Calculated properties

crystal & space group & case & theory & remark & result \\
\hline
near-interfacial C_i defect in the Al$_{2}$O$_{3}$-on-4H-SiC(0001) structure & - & 0.5 Å into the amorphous Al2O3 from interface 2, the C face, (000-1), of 4H-SiC against Al2O3, bonded to 1 C + 3 Si at charge +2, bonded to 2 Al + 1 C + 1 Si at charge -4, Fermi level at the VBM of 4H-SiC, against graphite & r²SCAN & one site in one model; includes a wider rearrangement of the stack; involves a charge that breaks a bond of the interface's own; not converged with the cell's size; not checked against measurements & formation energy (charge -1) 3.28 eV; formation energy (charge -2) 3.81 eV; formation energy (charge -3) 6.19 eV \\
Si(100)-(2×1), with one Cl on each dimer atom & - & etch step Cl(g) → Cl (on its neighbour Si), with none of the surface's bonds parted (the first reaction of Cl• near the C-Si back bond of (*Si)2(*SiCl)CCl; C in place of the reacting Si atom), 1.18 nm² cell & rev-vdW-DF2//r2SCAN+rVV10 & not checked against measurements; without the halogen atom's spin-orbit coupling & adsorption energy before reaction (negative if bound) -0.48 eV \\
CuAl2 & I4/mcm & V on Al's site & optB86b-vdW on r2SCAN geometries & - & magnetic moment of V 1.76 μB \\
diffusion of the pair of substitutional P and a vacancy on Al sites along the coincidence interface of Al3Sc(111) with Ta-terminated WC-type TaN(0001) & - & matched at 1:4 surface cells, rotated by 0°, TaN strained by -1.6% and -1.6% & GGA-PBEsol & the same calculation in r2SCAN missed its lab check; an idealized interface & migration barrier (along [10-1]) 1.14 eV; migration barrier (along [-12-1]) 1.14 eV; migration barrier in the easiest direction minus the bulk's 0.00 eV; migration barrier in the easiest direction minus the bulk's, plus the segregation energy -0.13 eV \\
layer of N adatoms on the (110) surface of RuAl with mixed Al-Ru termination & - & 1.01 nm² surface supercell & r2SCAN+rVV10//rev-vdW-DF2 & not checked against measurements; the surface itself rearranges; at best metastable in rev-vdW-DF2; may be far too high, as forms that rebuild the surface were set aside; the slab's lower magnetic state isn't used & mean formation energy per adsorbate (13.8 per nm², against N2(g)) -0.20 eV \\
zinc-blende GaP & - & magnesium–vacancy complex (MgGa–VP), charge -1, spin 1/2, about Cs symmetry, nucleus: P with 4 Ga at 2.36 to 2.41 Å, 2.41 Å from the atom with the most spin & HSE & the isotropic part lacks core polarization & isotropic ³¹P hyperfine coupling a 59.2 MHz; axial ³¹P hyperfine coupling b (A∥ = a + 2b) 7.42 MHz \\
diamond (C) & - & divacancy (VC–VC), spin state with total moment 1 μB for defect charge -1 and 0 μB for defect charge -2 & HSE & the spin is unsure; may be a broken-symmetry spin state & transition level above valence band (-1/-2) 3.08 eV; transition level below conduction band (-1/-2) 2.22 eV \\
hydroxylated β-Ga$_{2}$O$_{3}$(010) (5.8 terminal OH/nm², 5.8 bridging OH/nm²) & - & F atom (in C2F3O2; bonded to C; one of 3 alike) of the adsorbed product of the step OH* + CF3COOH → O2CCF3* + H2O, coverage = 0.73/nm2 & r2SCAN on r2SCAN+rVV10 geometries & the product may have lower forms & Bader charge of F (ground state) -0.65 e; Bader charge of F (with the core hole, counting its charge) 0.09 e; adsorbate's gain of Bader electrons with the core hole (which overstates the charge transfer) 0.09 \\
hexagonal GaN & - & germanium–nitrogen complex (Ge$_{\mathrm{Ga}}$–N$_{\mathrm{i}}$), spin state with total moment 1 μB for defect charge +1 and 0 μB for defect charge 0 & DD-r2SCAN + one-dimensional multiphonon theory with HSE06 coupling & from an extrapolated curve; such values missed their lab check badly, and real capture can be far faster & direct multiphonon capture cross-section at 300 K (hole capture at charge 0) 1.1e-19 cm² \\
ZrN & Fm-3m & P trapped at a vacancy of Zr, P next to 1 N, including the vacancy's formation, P taken from PH3 with release of H2, removed Zr referred to the pure element & r2SCAN+rVV10 on rescaled r2SCAN geometries & not checked against measurements & solution energy (without zero-point energy) 5.61 eV; solution energy (with zero-point energy from r2SCAN) 5.43 eV \\
an SnS-type monolayer of SiGeSe2 (Si and Se above, Ge and Se below) & - & relaxed from a polar start & PBEsol with spin-orbit coupling & not checked against measurements; another form is lower than the polar one & valence band maximum relative to the vacuum above (at 0.75 of the way from Γ to X) -4.271 eV; conduction band minimum relative to the vacuum above (at 0.81 of the way from Γ to Y) -3.702 eV \\
ordered GeSe$_{0.25}$S$_{0.75}$ & P$\bar{1}$, no. 2 & substitutional aluminum on the germanium site (AlGe), atomically ordered alloy, substitution at the 2i Wyckoff site, 3 neighbouring S atoms, average site–S distance 2.44 Å & G0W0@r2SCAN + r2SCAN+rVV10 relaxation energies & a charge may not be stable; not converged with the cell's size; not checked against measurements & transition level above valence band (0/-1) 0.91 eV \\
reaction Ni(CH2CHCH2)(Cp)* → Ni(Cp)* + CH2CHCH2* on Ni/Si-terminated NiSi(111) precovered with 2.6 H per nm² & - & 1.16 nm² surface supercell & harmonic transition-state theory on rev-vdW-DF2 & this method missed its lab check on clean surfaces' barriers; the barrier may be too high, as the path starts above the reactants' lowest state; the layer rearranges into a higher form than its reference, and a lower one may exist; may be too fast, as any rise to the separated fragments isn't counted & log10 of the reaction probability per collision from the gas (300 °C, if the layer doesn't block it) -2.2 \\
amorphous HfO2 on amorphous SiO2 & - & O atom (bonded to 2 Si at 1.69 to 1.71 Å and 1 Hf at 2.40 Å; 3.3 Å from the defect's centre; 1.5 Å into the amorphous SiO2 from the interface) at interstitial O (charge -2; 1.4 Å into the amorphous SiO2 from the interface) in a stack & PBEsol ΔSCF on HSE06 geometries & atoms' shifts narrowly missed their lab check; one small model of the interface; includes a wider rearrangement of the stack; includes this model's interface dipole & core-level O 1s binding-energy shift (relative to the mean line inside the amorphous HfO2 without the defect) 1.70 eV; initial-state part of the O 1s shift (relative to the mean line inside the amorphous HfO2 without the defect) 0.66 eV; final-state (screening) part of the O 1s shift (relative to the mean line inside the amorphous HfO2 without the defect) 1.04 eV \\
polar Pca2₁ HfO$_{2}$ containing Nd on 6.25% of cation sites together with compensating O-site vacancies on 1.56% of O sites & - & biaxially strained (-2%) (111) film, single Hf$_{30}$Nd$_{2}$O$_{63}$ SQS, coherent polarization reversal through the tetragonal structure & r2SCAN+rVV10 & 4f levels left out & volume per cation site (at the transition state) 33.43 Å³; computed band gap (at the transition state) 4.09 eV \\
Zn-doped GaP (F-43m, 3.9×10²⁰ cm⁻³, 1.56% of Ga sites substituted) & - & periodic neutral impurities, r2SCAN lattice of the undoped host, spin-orbit coupling neglected & LAK on r2SCAN geometries & not checked against measurements & computed band gap of the undoped host 2.251 eV \\
N dangling bond (backed by two Si) with added F near the interface of Si$_{3}$N$_{4}$ on the polar faces of GaN & - & depth 2.7 Å in a-Si$_{3}$N$_{4}$ from interface 1 with the Ga face (0001) of GaN & HISS & one site in one model; the site was built around H, so may be tight; a lower structure may be missing; not checked against measurements & binding energy (positive if bound) relative to a free F atom (Fermi level at the VBM of GaN) 1.06 eV \\
inward hopping of N atoms at the Ti$_{5}$Si$_{3}$(0001) surface with Si/Ti termination & - & N areal density 2.1 nm⁻², from the energetically preferred site in the top 2.15 Å to that 2.15–4.3 Å below the surface & BEEF-vdW on rescaled rev-vdW-DF2 geometries & not checked against measurements & overall barrier (without zero-point energy) 3.34 eV \\
Ga-Zn-O in the amorphous phase (Ga:Zn at. ratio 5:1) & - & O atom (neighbours Ga at 1.83 Å (which has 4 O), Ga at 1.89 Å (5 O), Ga at 1.93 Å (3 O); 3.0 Å from the defect) at an O vacancy (charge 0; the missing O was bonded to 3 Ga; nearest metals Ga at 1.5 Å, Ga at 1.6 Å, Ga at 2.3 Å, Ga at 3.4 Å and Ga at 3.4 Å) & r²SCAN & such values missed their lab check; a learned potential made the glass & quadrupole coupling C_Q of ¹⁷O 4.73 MHz; field-gradient asymmetry η 0.23 \\
HCOOH* → HCO* + OH* on CH$_{2}$CHCHCH$_{2}$-precovered Ru(0001) (2.0 CH$_{2}$CHCHCH$_{2}$/nm²) & - & 1.02 nm² surface supercell & RPBE//rev-vdW-DF2 & any barrier to entering the layer is left out & energy of the transition state relative to the gas-phase reactant 0.51 eV \\
amorphous In-Ga oxide (In:Ga = 2:1) & - & O atom (bonded to 2 In and 1 Ga; 3.29 Å from the defect) at an O vacancy holding one H (charge -1; as H on metal; the missing O was bonded to 2 In and 1 Ga; nearest metals In at 1.6 Å, Ga at 1.8 Å, In at 2.2 Å, In at 3.5 Å and In at 3.5 Å) & LAK on r2SCAN geometries & such values missed their lab check; a learned potential made the glass; it may ionize in a larger cell; metals trap two of the electrons, and in HSE06 such forms are almost never as stable as charge +1 & quadrupole coupling C_Q of ¹⁷O 5.09 MHz \\
clean Mo(110) & - & band of the rock of CH3 bonded to N (mixed with the wag of CH2 bonded to two Mo and N; 2 modes per cell) at the reacting site after the step NMe2* → MeN=CH2* + H* (earlier: NMe2 is adsorbed alone), 1.1 nm² supercell & GGA-PBEsol & such values missed their lab check in r2SCAN+rVV10; the product may have lower forms & harmonic wavenumber (intensity-weighted mean) 1063 cm-1 \\
gaseous NbCl5(PMe3) & - & name: pentachloro(trimethylphosphine)niobium & ωB97X-D3(BJ) & - & largest Cl-Nb-P angle 174 degrees \\
In-Zn-O in the amorphous phase (In:Zn at. ratio 1:2) & - & O atom (neighbours Zn at 2.05 Å (which has 4 O), Zn at 2.07 Å (4 O), Zn at 2.07 Å (5 O), In at 2.16 Å (5 O)), pristine, quenched model 6, 1 eV broadening, energies calibrated against the measured ZnO peak & LAK with a full core hole on r2SCAN geometries & not checked against measurements; a learned potential made the glass & peak cross-section of the O K-edge absorption (1st of 4 peaks) 0.85 Mb; peak cross-section of the O K-edge absorption (2nd of 4 peaks) 0.90 Mb; peak cross-section of the O K-edge absorption (3rd of 4 peaks) 0.83 Mb; peak cross-section of the O K-edge absorption (4th of 4 peaks) 0.51 Mb \\